Relaxed structures from a DFT study of these cases:
- the reaction Al* + F* + CH3COOH(g) → Al(CH3COO)* + HF(g) at a top Al atom (originally bonded to 6 F) on α-AlF3(01-12) at its sixfold site
- the reaction Al(CH3COO)* + 2 F* → Al vacancy + AlF2(CH3COO)(g) at a top Al atom (originally bonded to 6 F) on α-AlF3(01-12) at its sixfold site
- the reaction Al* + 3 F* → Al vacancy + AlF3(g) at a top Al atom (originally bonded to 6 F) on α-AlF3(01-12) at its sixfold site
- the reaction Al* + 3 F* + CH3COOH(g) → Al vacancy + AlF2(CH3COO)(g) + HF(g) at a top Al atom (originally bonded to 6 F) on α-AlF3(01-12) at its sixfold site
- the vacancy left by removing a top Al atom (originally bonded to 6 F) and 3 F on α-AlF3(01-12) at its sixfold site
- the etch reaction AlF3(s) + CH3COOH(g) → AlF2(CH3COO)(g) + HF(g) of bulk AlF3 (R-3c)
- a top Al atom (originally bonded to 6 F) carrying 1 CH3COO (the surface has 1 F fewer) on α-AlF3(01-12) at its sixfold site

They can include metastable forms and reference structures, such as a clean host or a free molecule. Learned potentials proposed many of the starting structures, and made any amorphous part.

A slab (Al48C2F143H3O2), relaxed in r2SCAN+rVV10 with the first 56 atoms held:
198
Lattice="13.872 0 0 0.5614 13.8607 0 0 0 30" pbc="T T F"
F 6.68 0.451 6
F 13.616 0.451 6.001
F 3.353 3.916 6
F 10.285 3.914 6.001
F 6.958 7.379 6.001
F 13.898 7.383 6
F 3.633 10.847 6
F 10.57 10.849 6
F 1.965 0.369 7.363
F 8.901 0.369 7.363
F 3.991 1.794 7.396
F 10.927 1.794 7.397
F 5.574 3.834 7.363
F 12.509 3.834 7.362
F 0.663 5.26 7.395
F 7.6 5.259 7.396
F 2.246 7.3 7.363
F 9.181 7.299 7.362
F 4.272 8.725 7.396
F 11.207 8.725 7.395
F 5.854 10.765 7.363
F 12.791 10.765 7.363
F 0.944 12.19 7.396
F 7.88 12.19 7.396
Al 0.153 0.141 7.579
Al 7.089 0.141 7.579
Al 3.762 3.606 7.579
Al 10.697 3.606 7.58
Al 0.434 7.072 7.579
Al 7.37 7.071 7.579
Al 4.042 10.536 7.579
Al 10.978 10.537 7.579
Al 3.605 0.18 7.966
Al 10.541 0.18 7.967
Al 0.277 3.646 7.966
Al 7.214 3.645 7.967
Al 3.886 7.111 7.966
Al 10.822 7.111 7.965
Al 0.559 10.576 7.966
Al 7.494 10.576 7.966
F 6.93 1.913 8.076
F 13.866 1.913 8.076
F 2.002 3.298 8.083
F 8.938 3.297 8.086
F 3.603 5.378 8.076
F 10.539 5.378 8.075
F 5.611 6.763 8.085
F 12.546 6.763 8.082
F 7.211 8.843 8.075
F 14.147 8.843 8.077
F 2.283 10.227 8.084
F 9.219 10.228 8.083
F 3.883 12.308 8.076
F 10.819 12.308 8.077
F 5.891 13.693 8.084
F 12.827 13.693 8.084
F 4.137 3.344 9.426
F 11.081 3.336 9.421
F 0.811 6.806 9.424
F 7.748 6.802 9.418
F 4.415 10.272 9.425
F 11.363 10.259 9.415
F 1.101 13.736 9.423
F 8.01 13.757 9.457
F 3.308 0.602 9.621
F 10.231 0.619 9.606
F 6.899 4.052 9.618
F 13.836 4.07 9.615
F 3.569 7.535 9.615
F 10.507 7.532 9.614
F 7.178 10.99 9.614
F 14.119 11 9.617
F 12.404 0.605 10.85
F 5.462 0.6 10.938
F 0.669 2.02 10.892
F 7.606 2.011 10.946
F 2.126 4.07 10.879
F 9.068 4.057 10.867
F 4.27 5.486 10.887
F 11.209 5.476 10.882
F 5.732 7.533 10.877
F 12.671 7.525 10.876
F 7.884 8.937 10.869
F 0.946 8.95 10.887
F 2.408 10.996 10.887
F 9.35 10.98 10.863
F 4.556 12.413 10.894
F 11.511 12.405 10.853
Al 0.276 0.28 11.14
Al 3.88 3.744 11.144
Al 10.815 3.735 11.134
Al 0.551 7.21 11.139
Al 7.485 7.206 11.134
Al 4.164 10.675 11.144
Al 11.098 10.669 11.123
Al 7.216 0.267 11.222
Al 10.691 0.274 11.321
Al 10.956 7.206 11.346
Al 7.634 10.664 11.348
Al 3.748 0.284 11.367
Al 0.416 3.75 11.35
Al 7.35 3.745 11.353
Al 4.021 7.215 11.352
Al 0.695 10.68 11.354
F 10.444 2.035 11.619
F 3.485 2.05 11.617
F 5.593 3.431 11.621
F 12.534 3.424 11.612
F 7.095 5.514 11.594
F 14.036 5.512 11.617
F 2.266 6.891 11.615
F 9.204 6.884 11.61
F 3.767 8.976 11.616
F 10.715 8.97 11.612
F 5.877 10.339 11.61
F 12.813 10.351 11.612
F 7.386 12.411 11.617
F 14.315 12.444 11.616
F 2.548 13.822 11.614
F 9.519 13.783 11.593
F 13.828 0.741 12.889
F 3.56 4.213 12.881
F 10.504 4.191 12.876
F 7.177 7.663 12.874
F 14.11 7.678 12.876
F 3.852 11.138 12.882
F 10.789 11.146 12.854
F 11.176 0.002 13.023
F 6.949 0.655 12.96
F 4.093 0.016 13.091
F 0.802 3.48 13.073
F 7.76 3.554 13.064
F 4.408 6.946 13.074
F 11.347 6.921 13.065
F 1.07 10.416 13.081
F 8.03 10.35 13.057
F 9.132 0.703 14.148
F 8.197 12.482 14.333
F 4.254 2.161 14.433
F 12.654 4.117 14.396
F 5.71 4.153 14.424
F 0.933 5.617 14.418
F 2.39 7.575 14.415
F 9.334 7.573 14.405
F 4.532 9.082 14.423
F 11.489 9.065 14.359
F 6.01 11.023 14.412
F 12.928 11.024 14.448
F 1.153 12.551 14.438
Al 0.352 0.428 14.544
F 2.097 0.619 14.483
F 11.218 2.156 14.521
Al 3.974 3.893 14.529
Al 10.914 3.905 14.525
F 7.874 5.63 14.465
Al 0.65 7.354 14.523
Al 7.585 7.363 14.526
Al 4.267 10.822 14.53
Al 11.19 10.796 14.495
Al 7.416 0.372 14.71
Al 10.774 0.393 14.79
Al 3.917 0.399 14.934
Al 0.547 3.875 14.906
Al 7.474 3.872 14.899
Al 4.154 7.337 14.916
Al 11.095 7.34 14.895
Al 0.828 10.794 14.927
Al 7.782 10.807 14.892
F 7.162 2.123 15.003
F 5.687 0.077 15.085
F 0.222 2.077 15.133
F 2.34 3.571 15.107
F 9.299 3.57 15.11
F 3.832 5.54 15.138
F 10.791 5.542 15.141
F 5.954 7.039 15.101
F 12.895 7.028 15.094
F 0.523 8.995 15.14
F 7.468 8.999 15.135
F 2.627 10.507 15.096
F 9.591 10.462 15.104
F 11.051 12.467 15.064
F 12.562 0.139 15.153
F 4.141 12.454 15.154
O 8.057 0.201 16.424
O 10.242 0.716 16.497
F 3.615 0.821 16.516
F 7.221 4.231 16.509
F 0.224 4.283 16.488
F 3.856 7.752 16.499
F 10.817 7.785 16.474
F 0.537 11.202 16.514
F 7.505 11.202 16.484
C 9.103 0.524 17.049
C 8.998 0.714 18.519
H 8.451 1.644 18.694
H 8.96 13.77 18.944
H 9.976 0.771 18.985
